DFT results

With r2SCAN+rVV10, we obtain for a surface N atom (bonded to 5 Ti, and to W of the adsorbate; level with the adsorbate-free surface's top heavy atom) beside the adsorbed product of the step WCl5 → WCl4* + Cl* on bare TiN (100) substrate (areal coverage of 0.86 per square nanometer) (remark: may be in another magnetic state; the product may have lower forms) a minimum N–Ti bond length of 1.99 Å, a d_max(N–Ti) of 2.19 Å and a N(surface)-W(adsorbate) bond distance of 1.98 Å.